NbOsB3 [Cmcm] by r²SCAN => density 11.01 g cm⁻³, energy above the convex hull of competing phases 90 meV/atom, cohesive energy per atom 7.09 eV/atom, DOS at EF 0.30 per eV per atom
Y3GaAlSi4 [P3m1] by isotropic Eliashberg theory in r2SCAN => r2SCAN-based critical temperature within the isotropic Migdal–Eliashberg formalism 4.7 K
Th2PoTe [P4/mmm] by GGA-PBEsol => ωln 11.5 meV, electron–phonon coupling constant times mean square phonon energy 16 meV²
Ca2LaP2 [P-3m1] by r2SCAN+rVV10 => cell volume per atom 32 Å3/atom
LiBeP [P4/nmm] by HSE => computed energy band gap 1.8 eV
Ca5Pt3 [I4/mcm] by r²SCAN => magnetic moment per atom 0.0 Bohr magnetons per atom
Li3NdSb2 [P-3m1] by r²SCAN => density 5.05 g cm⁻³, energy above the convex hull of competing phases -21 meV/atom, DOS at EF 0.01 per eV per atom
anti-K2NiF4-type Ca4Sb2O by HSE => computed smallest direct band-gap energy Eg,dir 1.86 eV, density 3.88 g cm⁻³, energy above the convex hull of competing phases -66 meV/atom
Cu3PS4 [Pmn21] by r2SCAN+rVV10 => E_form -0.4 eV/atom
Li9Nb3Cd2 [P4/mmm] by GGA-PBEsol => E_form 0.0 eV/atom
AgCu3Ga6O9 [P2_1/m] by r²SCAN => cell volume per atom 11 Å3/atom
ZrH3 (zirconium trihydride) [P6_3/mmc] by r²SCAN => E_form -0.5 eV/atom